Simulation summary

## fluorite-type CoSi₂, biaxial ε∥ = +1%, (001) plane
GGA-PBEsol results
bulk resistivity at room temperature: 9.4 μΩ-cm
expt.: unstrained CoSi2 (Fm-3m): resistivity 15 μΩ cm (single crystal, 298 K, high residual resistivity from defects)

## TiNb₂B₄ (Immm)
r²SCAN results
bulk resistivity at room temperature: 9.6 μΩ-cm

## Mg₂TaIn (P4/mmm), using the Mg₂HfIn cell parameters
r²SCAN results
bulk resistivity at room temperature: 15.2 μΩ-cm

## Ti₃N (P6₃22)
GGA-PBEsol results
remark: doubtful
bulk resistivity at room temperature: 72.2 μΩ-cm

## Rh₂PdGa (I4/mmm)
GGA-PBEsol results
bulk resistivity at room temperature: 43.0 μΩ-cm

## Ir3Ga2Al (P4/mmm)
r²SCAN results
bulk resistivity at room temperature: 11.4 μΩ-cm

## LaYPtPd (Amm2)
GGA-PBEsol results
bulk resistivity at room temperature: 19.6 μΩ-cm

## ZrMoSi (Fmmm)
r²SCAN results
bulk resistivity at room temperature: 53.9 μΩ-cm

## ordered LaSe₀.₇₅S₀.₂₅ (Pm3̄m)
GGA-PBEsol results
bulk resistivity at room temperature: 17.3 μΩ-cm

## Cu₅In (R32)
r²SCAN results
bulk resistivity at room temperature: 4.5 μΩ-cm

## YRuP (P6̄2m)
GGA-PBEsol results
remark: doubtful
bulk resistivity at room temperature: 23.3 μΩ-cm

## Nb₃Mo₂Ru (P4/mmm)
r²SCAN results
bulk resistivity at room temperature: 15.2 μΩ-cm